First-principles data

With r2SCAN meta-GGA, we obtain for Nb4Cr2Si5 (Ibam) an elastic constant (C44) of 113 GPa, an elastic constant (C55) of 109 GPa and an elastic constant (C66) of 116 GPa. With r2SCAN+rVV10, we obtain for Ba₃Sn₂S₇ (P2₁/c) an elastic constant (C11) of 61.9 GPa, an elastic constant (C12) of 22.5 GPa, an elastic constant (C13) of 22.4 GPa, an elastic constant (C22) of 46.6 GPa, an elastic constant (C23) of 27.1 GPa and an elastic constant (C33) of 60.3 GPa. Calculations on ZnCrO3 (C2/c) with r2SCAN+U yield an elastic constant (C11) of 248 GPa, an elastic constant (C12) of 136 GPa, an elastic constant (C13) of 119 GPa, an elastic constant (C22) of 295 GPa, an elastic constant (C23) of 127 GPa and an elastic constant (C33) of 308 GPa. With r2SCAN meta-GGA, we obtain for Ba8IrAu2 (C2/m) an elastic constant (C46) of 0.4 GPa. Calculations on Ba2CaAl2Ge2 (Immm) with r2SCAN meta-GGA yield an elastic constant (C44) of 13.6 GPa, an elastic constant (C55) of 16.9 GPa and an elastic constant (C66) of 31.0 GPa. Calculations on Ti₃Nb₃Ge₂Si (P-62m) with r2SCAN meta-GGA yield an elastic constant (C11) of 289 GPa, an elastic constant (C12) of 115 GPa, an elastic constant (C13) of 122 GPa, an elastic constant (C33) of 253 GPa and an elastic constant (C44) of 105 GPa. Calculations on Pt₂SnS₆ (C2/m) with r2SCAN+rVV10 yield an elastic constant (C46) of 7.1 GPa. Calculations on NdPdCd₂ (Cmcm) with r2SCAN meta-GGA yield an elastic constant (C11) of 105 GPa, an elastic constant (C12) of 59.7 GPa, an elastic constant (C13) of 78.0 GPa, an elastic constant (C22) of 136 GPa, an elastic constant (C23) of 53.5 GPa and an elastic constant (C33) of 98.2 GPa. With r2SCAN+rVV10, we obtain for defect chalcopyrite HgIn₂Te₄ (I-4) an elastic constant (C11) of 40.3 GPa, an elastic constant (C12) of 21.9 GPa, an elastic constant (C13) of 23.7 GPa, an elastic constant (C33) of 41.5 GPa, an elastic constant (C44) of 21.2 GPa and an elastic constant (C66) of 20.8 GPa. Calculations on AgMnTe2 (P21/m) with r2SCAN+rVV10 yield an elastic constant (C44) of 12.4 GPa, an elastic constant (C55) of 15.7 GPa, an elastic constant (C66) of 16.0 GPa, an elastic constant (C15) of 12.8 GPa, an elastic constant (C25) of 1.7 GPa and an elastic constant (C35) of 8.3 GPa. With r2SCAN meta-GGA, we obtain for Mg₆PdIn₂ (P-62m) an elastic constant (C11) of 99.2 GPa, an elastic constant (C12) of 30.5 GPa, an elastic constant (C13) of 36.2 GPa, an elastic constant (C33) of 58.9 GPa and an elastic constant (C44) of 21.1 GPa. Calculations on SrGa4O7 (C2/c) with r2SCAN meta-GGA yield an elastic constant (C46) of 7.6 GPa. Calculations on LaY₃Te₄ (Cmmm) with r2SCAN+rVV10 yield an elastic constant (C44) of 9.8 GPa, an elastic constant (C55) of 76.1 GPa and an elastic constant (C66) of 8.7 GPa. With r2SCAN+rVV10, we obtain for C₉H₂₄Cl₂N₂O (P-1) an elastic constant (C45) of -0.5 GPa, an elastic constant (C46) of 0.0 GPa and an elastic constant (C56) of -0.6 GPa. Calculations on Ca₂Pd₃Ge (R-3m) with r2SCAN meta-GGA yield an elastic constant (C11) of 162 GPa, an elastic constant (C12) of 61.6 GPa, an elastic constant (C13) of 67.2 GPa, an elastic constant (C33) of 180 GPa, an elastic constant (C44) of 21.2 GPa and an elastic constant (C14) of 2.4 GPa. Calculations on SrSc2Se4 (Cmcm) with r2SCAN+rVV10 yield an elastic constant (C44) of 28.1 GPa, an elastic constant (C55) of 36.4 GPa and an elastic constant (C66) of 49.6 GPa. With r2SCAN meta-GGA, we obtain for Cu₂In₂SiS₆ (Cc) an elastic constant (C11) of 93.1 GPa, an elastic constant (C12) of 26.3 GPa, an elastic constant (C13) of 30.1 GPa, an elastic constant (C22) of 85.4 GPa, an elastic constant (C23) of 26.2 GPa and an elastic constant (C33) of 89.4 GPa. Calculations on BaPtP (P21/c) with r2SCAN+rVV10 yield an elastic constant (C11) of 83.0 GPa, an elastic constant (C12) of 45.2 GPa, an elastic constant (C13) of 64.7 GPa, an elastic constant (C22) of 149 GPa, an elastic constant (C23) of 82.4 GPa and an elastic constant (C33) of 124 GPa. Calculations on Sc₆As₂PSe₃ (C2/m) with r2SCAN meta-GGA yield an elastic constant (C44) of 84.2 GPa, an elastic constant (C55) of 53.8 GPa, an elastic constant (C66) of 50.0 GPa, an elastic constant (C15) of 15.0 GPa, an elastic constant (C25) of -7.2 GPa and an elastic constant (C35) of -5.4 GPa. Calculations on InSeS (P2₁/c) with r2SCAN+rVV10 yield an elastic constant (C11) of 60.5 GPa, an elastic constant (C12) of 16.7 GPa, an elastic constant (C13) of 19.3 GPa, an elastic constant (C22) of 52.2 GPa, an elastic constant (C23) of 30.5 GPa and an elastic constant (C33) of 86.9 GPa. With r2SCAN meta-GGA, we obtain for RbAu₃Ga₂ (Pnma) an elastic constant (C11) of 96.1 GPa, an elastic constant (C12) of 56.4 GPa, an elastic constant (C13) of 56.9 GPa, an elastic constant (C22) of 85.7 GPa, an elastic constant (C23) of 50.4 GPa and an elastic constant (C33) of 99.9 GPa. Calculations on YCuZrS₄ (Imma) with r2SCAN meta-GGA yield an elastic constant (C11) of 133 GPa, an elastic constant (C12) of 43.6 GPa, an elastic constant (C13) of 54.3 GPa, an elastic constant (C22) of 114 GPa, an elastic constant (C23) of 58.1 GPa and an elastic constant (C33) of 114 GPa. With r2SCAN meta-GGA, we obtain for Mg₄IrZn (I4/mcm) an elastic constant (C11) of 84.6 GPa, an elastic constant (C12) of 71.4 GPa, an elastic constant (C13) of 35.1 GPa, an elastic constant (C33) of 133 GPa, an elastic constant (C44) of 24.5 GPa and an elastic constant (C66) of 42.7 GPa. With r2SCAN meta-GGA, we obtain for Hf₃CS₃ (P2₁/m) an elastic constant (C44) of 67.7 GPa, an elastic constant (C55) of 56.5 GPa, an elastic constant (C66) of 81.0 GPa, an elastic constant (C15) of -3.1 GPa, an elastic constant (C25) of -0.2 GPa and an elastic constant (C35) of -4.6 GPa. With r2SCAN meta-GGA, we obtain for Nb2Ni3Si (R-3m) an elastic constant (C11) of 388 GPa, an elastic constant (C12) of 132 GPa, an elastic constant (C13) of 143 GPa, an elastic constant (C33) of 404 GPa, an elastic constant (C44) of 117 GPa and an elastic constant (C14) of -4.3 GPa. Calculations on LaNiSn₂ (Cmcm) with r2SCAN meta-GGA yield an elastic constant (C44) of 48.0 GPa, an elastic constant (C55) of 44.7 GPa and an elastic constant (C66) of 34.6 GPa. With r2SCAN meta-GGA, we obtain for CuUO₄ (copper uranate) (P2₁/c) an elastic constant (C44) of 61.4 GPa, an elastic constant (C55) of 32.4 GPa, an elastic constant (C66) of 108 GPa, an elastic constant (C15) of 14.4 GPa, an elastic constant (C25) of -20.9 GPa and an elastic constant (C35) of 0.0 GPa. With r2SCAN meta-GGA, we obtain for LaAuSn₂ (P2₁/m) an elastic constant (C46) of 8.0 GPa. With r2SCAN meta-GGA, we obtain for Hf3Zr2Mn (Cmmm) an elastic constant (C44) of 52.4 GPa, an elastic constant (C55) of 45.3 GPa and an elastic constant (C66) of 51.7 GPa. With r2SCAN meta-GGA, we obtain for ErTl (Pm-3m) an elastic constant (C11) of 74.2 GPa, an elastic constant (C12) of 58.6 GPa and an elastic constant (C44) of 34.5 GPa. Calculations on ScTiNi2Sn2 (R3m) with r2SCAN meta-GGA yield an elastic constant (C11) of 192 GPa, an elastic constant (C12) of 78.6 GPa, an elastic constant (C13) of 84.4 GPa, an elastic constant (C33) of 183 GPa, an elastic constant (C44) of 63.3 GPa and an elastic constant (C14) of 8.7 GPa. Calculations on SrCd₂Sb₂ (P-3m1) with r2SCAN+rVV10 yield an elastic constant (C11) of 86.0 GPa, an elastic constant (C12) of 30.6 GPa, an elastic constant (C13) of 25.1 GPa, an elastic constant (C33) of 70.3 GPa, an elastic constant (C44) of 15.0 GPa and an elastic constant (C14) of 2.5 GPa.